Compound; Space group; System; Theory; Remark; Surface energy [J/m2]
kotulskite (palladium monotelluride); -; (11-20)-oriented surface, 12.5 Å film; PBEsol; -; 0.61
WIr8(001) surface; I4/mmm, #139; 7.7 Å film; LDA; doubtful: it includes the strain energy of another functional's geometry; 4.13
ordered In0.75Ga0.25As0.5Sb0.5(100) surface; C2/m, #12; 6.7 Å film; PBEsol; -; 0.70
NbPt2(110) surface; I4/mmm, #139; 4.8 Å film; vdW-DF-cx; doubtful: it includes the strain energy of another functional's geometry; 2.25